Simulation summary

Mn substituting for Al at the Σ3 (112)[1-10] symmetric tilt grain boundary in CsCl-type NiAl (1.24 solute atoms per nm²) was studied in RPBE (remark: not checked against measurements), where its segregation energy from the same sort of site in bulk NiAl (negative if bound) (most stable site) equals -0.14 eV.